When the reaction [C4H12NSi]* + Ru(tmm)(CO)3 → [C4H12NSi]Ru(tmm)(CO)2* + CO (Ru(tmm)(CO)3 = tricarbonyl(trimethylenemethane)ruthenium) at a full inhibitor layer of bis(dimethylamino)dimethylsilane (bound by SiMe2(NMe2)2 + H* → SiC4H12N* + C2H7N; 0.7 per nm²) on methylated amorphous SiO2 (a model of SiOCH), with 2.8 Si-CH3 and 1.4 OH per nm² (1.45 nm² cell, gas at 10 Pa) is calculated with transition-state theory on optB88-vdW//r²SCAN+rVV10 (remark: not checked against measurements; one patch of a glass that a learned potential made; the slab may have a lower form; with estimated vibrations), the Arrhenius activation energy of desorption of the gaseous product (250 °C) is 0.22 eV and the log10 of the rate constant of desorption of the gaseous product in s⁻¹ (250 °C) is 11.9.
We ran transition-state theory on r²SCAN+rVV10 on the reaction O-H* + SiMe3(OMe) → O-SiMe3* + MeOH (SiMe3(OMe) = methoxytrimethylsilane) on amorphous Al2O3 with 7.2 OH per nm² (1.11 nm² cell, gas at 10 Pa) (remark: not checked against measurements; one patch of a glass that a learned potential made; the slab has a lower form) and found that its Arrhenius activation energy of desorption of the gaseous product (250 °C) is 0.66 eV, its log10 of the prefactor of desorption of the gaseous product in s⁻¹ (250 °C) is 18.0 and its log10 of the rate constant of desorption of the gaseous product in s⁻¹ (250 °C) is 11.6.
We ran transition-state theory on rev-vdW-DF2//r²SCAN+rVV10 on the reaction N-H* + MoO2Br2 → N-MoO2Br* + HBr at a full inhibitor layer of acetylacetone (enol) (bound by Hacac + NH2* → C5H7O2* + NH3; 3.4 per nm²) on amorphous Si₃N₄ film surface with NH₂ and NH site densities of 4.3 and 4.3 nm⁻², respectively (A = 1.16 nm², P = 10 Pa) (remark: not checked against measurements; its edge-sharing tetrahedra may be unusually reactive; one patch of a glass that a learned potential made; other bonds change too; the separated products may be too high; the slab has a lower form; with estimated vibrations) and found that its Arrhenius activation energy of desorption of the gaseous product (400 °C) is 0.50 eV and its log10 of the rate constant of desorption of the gaseous product in s⁻¹ (400 °C) is 11.7.
We ran transition-state theory on rev-vdW-DF2//r²SCAN+rVV10 on the reaction O-H* + Ru(EtCp)2 → O-Ru(EtCp)* + EtCpH (Ru(EtCp)2 = bis(ethylcyclopentadienyl)ruthenium) at a full inhibitor layer of ethanol (bound by EtOH + OH* → C2H5O* + H2O; 4.1 per nm²), less one molecule per cell, on amorphous TiO2 with 4.1 OH per nm² (1.46 nm² cell, gas at 10 Pa) (remark: not checked against measurements; one patch of a glass that a learned potential made; the separated products may be too high; with estimated vibrations) and found that its Arrhenius activation energy of desorption of the gaseous product (250 °C) is 1.36 eV and its log10 of the rate constant of desorption of the gaseous product in s⁻¹ (250 °C) is 5.1.